Calculated properties

compound; symmetry; lab value; functional; result
LaTeCl; P4/nmm; -; r2SCAN+rVV10; "density 5.89 g/cm^3; energy relative to the most stable decomposition products -40 meV per atom; E_coh 5.05 eV atom⁻¹"
hexagonal Li1 Na1 O1; No. 194; -; DFT-r2SCAN; "density 2.46 g/cm^3; energy relative to the most stable decomposition products 63 meV per atom; E_coh 3.44 eV atom⁻¹"
hexagonal Ga1 Na1 O2 Ti2; No. 187; -; DFT-r2SCAN; "density 4.89 g/cm^3; E_coh 5.09 eV atom⁻¹; density of states at the Fermi energy 0.41 per eV per atom"
orthorhombic Au1 Rb1 Se1; No. 63; -; r2SCAN+rVV10; "density 6.40 g/cm^3; energy relative to the most stable decomposition products -43 meV per atom; E_coh 3.26 eV atom⁻¹"
Li24(PO3)(PO4)7; Cm; -; r2SCAN+rVV10; "density 2.51 g/cm^3; energy relative to the most stable decomposition products 16 meV per atom; E_coh 5.04 eV atom⁻¹"
tetragonal dimolybdenum boride; -; density = 9.3 g/cm³; DFT-r2SCAN; "density 9.20 g/cm^3; energy relative to the most stable decomposition products 24 meV per atom; density of states at the Fermi energy 0.66 per eV per atom"
Zr3Nb2Ge3B; Cmc21; -; DFT-r2SCAN; "density 7.29 g/cm^3; energy relative to the most stable decomposition products 286 meV per atom; E_coh 5.90 eV atom⁻¹; density of states at the Fermi energy 0.46 per eV per atom"
LuCoAl5; P4/mmm; -; DFT-r2SCAN; "density 5.31 g/cm^3; energy relative to the most stable decomposition products -6 meV per atom; E_coh 4.32 eV atom⁻¹; density of states at the Fermi energy 0.27 per eV per atom"
rhombohedral C1 N2 Pb2 S1; No. 166; -; r2SCAN+rVV10; "density 6.66 g/cm^3; energy relative to the most stable decomposition products 69 meV per atom; E_coh 4.60 eV atom⁻¹"
orthorhombic Ca1 Zn1; No. 63; density = 3.23 g/cm³ (CrB type, X-ray density, X-ray diffraction); r2SCAN+rVV10; "density 3.40 g/cm^3; energy relative to the most stable decomposition products 0 meV per atom; E_coh 2.18 eV atom⁻¹; density of states at the Fermi energy 0.75 per eV per atom"
orthorhombic F2 Mg1 O5 P1 V1; No. 41; -; DFT-r2SCAN; "density 3.15 g/cm^3; energy relative to the most stable decomposition products 72 meV per atom; E_coh 5.36 eV atom⁻¹"
tetragonal Ac1 Be2 C1 Pt2; No. 139; -; DFT-PBEsol; "density 11.90 g/cm^3; density of states at the Fermi energy 0.36 per eV per atom"
Ba5SrPtHg2; I4mm; -; DFT-r2SCAN; "density 5.72 g/cm^3; energy relative to the most stable decomposition products 20 meV per atom; E_coh 2.58 eV atom⁻¹; density of states at the Fermi energy 0.64 per eV per atom"
cubic K1 Na2 Sb1; No. 225; -; DFT-r2SCAN; "density 2.99 g/cm^3; E_coh 1.98 eV atom⁻¹"
guanajuatite (bismuth(III) selenide); -; "Bi2Se3 (R-3m): cohesive energy = 2.62 eV per atom (heats of formation); Bi2Se3 (rhombohedral, R-3m): density = 7.66 g/cm³ (293 K)"; r2SCAN+rVV10; "density 7.65 g/cm^3; energy relative to the most stable decomposition products 11 meV per atom; E_coh 3.07 eV atom⁻¹"
LuRe2Si2; I4/mmm; -; DFT-r2SCAN; "density 12.07 g/cm^3; energy relative to the most stable decomposition products 111 meV per atom; E_coh 6.21 eV atom⁻¹; density of states at the Fermi energy 0.71 per eV per atom"
Li2OsSi; P4/nmm; -; DFT-r2SCAN; "density 7.38 g/cm^3; energy relative to the most stable decomposition products -47 meV per atom; E_coh 4.29 eV atom⁻¹; density of states at the Fermi energy 0.31 per eV per atom"
triclinic As1 F3 O3 Y2; No. 2; -; r2SCAN+D4; "density 4.39 g/cm^3; energy relative to the most stable decomposition products 66 meV per atom"
monoclinic Bi1 Br1 I2; No. 12; -; r2SCAN+rVV10; "density 5.69 g/cm^3; energy relative to the most stable decomposition products 33 meV per atom; E_coh 2.31 eV atom⁻¹"
BaPdPtZn2; I4mm; -; DFT (LDA); "density 9.60 g/cm^3; density of states at the Fermi energy 0.37 per eV per atom"
tetragonal Pt8 Ti1; No. 139; -; DFT-r2SCAN; "density 19.59 g/cm^3; energy relative to the most stable decomposition products -38 meV per atom; E_coh 6.06 eV atom⁻¹; density of states at the Fermi energy 0.97 per eV per atom"
tetragonal As2 K1 Zn2; No. 139; -; DFT-PBEsol; "density 4.72 g/cm^3; density of states at the Fermi energy 0.28 per eV per atom"
cubic calcium hydride fluoride; No. 216; -; r2SCAN+rVV10; "density 2.53 g/cm^3; energy relative to the most stable decomposition products 28 meV per atom; E_coh 4.28 eV atom⁻¹"
Cs2GeTe3; C2/m; -; r2SCAN+rVV10; "density 4.53 g/cm^3; E_coh 2.99 eV atom⁻¹"
BaMn2P2; I4/mmm; -; DFT-r2SCAN; "density 4.82 g/cm^3; energy relative to the most stable decomposition products -225 meV per atom; E_coh 4.10 eV atom⁻¹"
orthorhombic Ba1 Pd1 Sb2; No. 63; -; r2SCAN+rVV10; "density 7.23 g/cm^3; energy relative to the most stable decomposition products -31 meV per atom; E_coh 3.98 eV atom⁻¹; density of states at the Fermi energy 0.29 per eV per atom"
cubic Fe1 Hf1 Sn1; No. 216; -; DFT-r2SCAN; "density 9.75 g/cm^3; energy relative to the most stable decomposition products 129 meV per atom; E_coh 4.90 eV atom⁻¹; density of states at the Fermi energy 0.38 per eV per atom"
AgScS2; R3m; -; DFT-r2SCAN; "density 4.31 g/cm^3; energy relative to the most stable decomposition products -7 meV per atom"
Ni2P3S; P-1; -; DFT-r2SCAN; "density 4.40 g/cm^3; E_coh 4.15 eV atom⁻¹"
tetragonal Hg2 Nb2 O7; No. 92; -; DFT-r2SCAN; "density 8.05 g/cm^3; energy relative to the most stable decomposition products -12 meV per atom; E_coh 5.07 eV atom⁻¹"
cubic H6 La1 Li1 Sr1; No. 216; -; DFT-r2SCAN; "density 4.04 g/cm^3; energy relative to the most stable decomposition products 95 meV per atom; E_coh 2.91 eV atom⁻¹"
monoclinic Br1 Cl1 I1 Rb1; No. 8; -; r2SCAN+rVV10; "density 3.75 g/cm^3; energy relative to the most stable decomposition products 44 meV per atom; E_coh 2.44 eV atom⁻¹"